DFT results

CNH2* dissociation into NH2* and C* on Rh(111) with 4.0 preadsorbed C atoms per nm², A = 1.01 nm² by optB88-vdW//rev-vdW-DF2 (remark: the same calculation in rev-vdW-DF2 missed its lab check on clean surfaces' barriers; the layer rearranges into a higher form than its reference, and a lower one may exist) → activation barrier from the adsorbed reactant 1.96 eV, reverse activation barrier from the separately adsorbed products 1.04 eV, energy of the transition state less that on the clean surface, both relative to the gas 0.37 eV
dissociation of adsorbed CH3CH(CH3)CH(CH3)CH3 into adsorbed CH3CH(CH3)C(CH3)CH3 and adsorbed H on the Ru/Si-terminated (110) surface of CsCl-type RuSi by rev-vdW-DF2 (remark: this method missed its lab check; the barrier may be too low, as DFT didn't follow the whole path) → activation barrier from the adsorbed reactant 1.37 eV, energy of the transition state relative to the gas-phase reactant 0.77 eV
the reaction TiCpCl3* → Ti(cyclo[CCHCHCHCH])Cl3* + H* on Si-terminated C54-TiSi2(111) precovered with 8.8 Cl per nm², 1.36 nm² cell by optB88-vdW//rev-vdW-DF2 (remark: the same calculation in rev-vdW-DF2 missed its lab check on clean surfaces' barriers; the surface itself rearranges; the layer rearranges into a lower form than its reference; the barrier may be too high, as the path starts above the reactants' lowest state; counts from the reactant's rearranged layer; the top may be too high, as its layer is in a higher form than the reactant's; the search may have missed a lower arrangement of the layer; may include a further rebuilding of the surface) → activation barrier from the adsorbed reactant 2.59 eV
reaction Al(C2H5)(EtCp)* → Al(EtCp)* + C2H5* on Al-terminated RuAl(100) by r²SCAN+rVV10//rev-vdW-DF2 (remark: the same calculation in rev-vdW-DF2 missed its lab check) → activation barrier from the adsorbed reactant 0.78 eV
CH2NH(ads) → CHNH(ads) + H(ads) on Si-terminated PtSi(011) (axes b < a < c) by RPBE//rev-vdW-DF2 → activation barrier from the adsorbed reactant 1.29 eV, energy of the transition state relative to the gas-phase reactant -0.19 eV
the reaction SiCl2I2* → SiCl2I* + I* on Si-terminated tetragonal MoSi2(112) by optB88-vdW//rev-vdW-DF2 (remark: the same calculation in rev-vdW-DF2 missed its lab check; an adsorbate has partly split) → activation barrier from the adsorbed reactant 0.12 eV
reaction NbH2Cp2* → NbH2(Cp)* + (Cp)* on Si-terminated NbSi2(10-12) by optB88-vdW//rev-vdW-DF2 (remark: the same calculation in rev-vdW-DF2 missed its lab check; a much lower path may exist; the saddle is mainly another motion than the bond's breaking) → activation barrier from the adsorbed reactant 1.93 eV
hydrogen transfer from CH2CC* to the Sc/Si-terminated ScSi(010) surface (c < a < b axis convention) to give CHCC* and H* by optB88-vdW//rev-vdW-DF2 (remark: the same calculation in rev-vdW-DF2 missed its lab check) → activation barrier from the adsorbed reactant 1.25 eV
the reaction Co(Cp)* → Co(cyclo[CCHCHCHCH])* + H* on Co(0001) by RPBE//rev-vdW-DF2 → activation barrier from the adsorbed reactant 1.60 eV
surface reaction CH3C(O)2N_ads → CH3C(O)N_ads + O_ads on single-crystal Cu(111) by rev-vdW-DF2 (remark: this method missed its lab check) → activation barrier from the adsorbed reactant 0.09 eV
SiBrI_ads → SiI_ads + Br_ads on silicon-terminated Mo3Si(110) by optB88-vdW//rev-vdW-DF2 (remark: the same calculation in rev-vdW-DF2 missed its lab check) → activation barrier from the adsorbed reactant 0.34 eV
*CH2CHCH → *C2H2 + *CH2 on the Si-terminated (111) facet of NiSi2 by rev-vdW-DF2 (remark: this method missed its lab check) → activation barrier from the adsorbed reactant 1.98 eV
the reaction Ti(NH)I3* → TiNI3* + H* on N/Ti-terminated TiN(100) by RPBE//rev-vdW-DF2 → activation barrier from the adsorbed reactant 1.63 eV
the reaction Al(N(CH3)2)F* → Al(N(CH3)2)* + F* on Al/Ir-terminated IrAl(110) by optB88-vdW//rev-vdW-DF2 (remark: the same calculation in rev-vdW-DF2 missed its lab check) → activation barrier from the adsorbed reactant 1.27 eV
isomerization of the cyclic adsorbate cyclo[C(C)CCHC(CC)CHCH]* to ring-opened CCHC(CC)CHCHCC* on Ru(0001) by optB88-vdW//rev-vdW-DF2 (remark: the same calculation in rev-vdW-DF2 missed its lab check) → activation barrier from the adsorbed reactant 0.95 eV
the reaction IrI3* → IrI2* + I* on Ir(111) by RPBE//rev-vdW-DF2 → activation barrier from the adsorbed reactant 0.31 eV
reaction TaHCp2* → TaH(Cp)* + (Cp)* on Si-terminated TaSi2(10-12) by r²SCAN+rVV10//rev-vdW-DF2 (remark: the same calculation in rev-vdW-DF2 missed its lab check; the barrier may be far too high, as the path may not begin at the reactant's lowest pose) → activation barrier from the adsorbed reactant 0.94 eV
reaction Co(tmeda)Cl* → CoCl* + tmeda* on Co/Si-terminated CoSi(100), tmeda: tetramethylethylenediamine by r²SCAN+rVV10//rev-vdW-DF2 (remark: the same calculation in rev-vdW-DF2 missed its lab check; the energy of spin polarization is rev-vdW-DF2's; the barrier may be far too high, as the path may not begin at the reactant's lowest pose; DFT didn't follow the whole path; the slab's lower magnetic state isn't used) → activation barrier from the adsorbed reactant 0.97 eV
surface reaction W(C2H5)Cl4_ads → W(C2H4)Cl4_ads + H_ads on single-crystal W(110) by RPBE//rev-vdW-DF2 → activation barrier from the adsorbed reactant 1.20 eV
the reaction CoH(PF3)2* → CoH(PF3)* + PF3* on Si-terminated CoSi2(111) by rev-vdW-DF2 (remark: this method missed its lab check) → activation barrier from the adsorbed reactant 0.65 eV
Ir(CH2CHCH2)(CO)3* → Ir(CH2CHCH2)(CO)2* + CO* reaction on silicon-terminated IrSi(011) (axes b < a < c) by RPBE//rev-vdW-DF2 (remark: the top lies below the separated reactants or products) → activation barrier from the adsorbed reactant -0.14 eV, energy of the transition state relative to the gas-phase reactant -1.17 eV
the reaction CH3N* → CH3* + N* on Si-terminated Mo5Si3(110) by optB88-vdW//rev-vdW-DF2 (remark: the same calculation in rev-vdW-DF2 missed its lab check) → activation barrier from the adsorbed reactant 2.24 eV
the reaction Co(CH3N(CH2)CH2CH2N(CH3)CH3)Cl2* → CoCl2* + CH3N(CH2)CH2CH2N(CH3)CH3* on Al/Co-terminated CoAl(110) by r²SCAN+rVV10//rev-vdW-DF2 (remark: the same calculation in rev-vdW-DF2 missed its lab check; the energy of spin polarization is rev-vdW-DF2's; the barrier may be too low, as DFT didn't follow the whole path; the slab's lower magnetic state isn't used) → activation barrier from the adsorbed reactant 1.01 eV
dissociation step *CCHC(O)CHCC → *CCCHCO + *CHC on the (110) facet of Mo by r²SCAN+rVV10//rev-vdW-DF2 (remark: the same calculation in rev-vdW-DF2 missed its lab check) → activation barrier from the adsorbed reactant 1.11 eV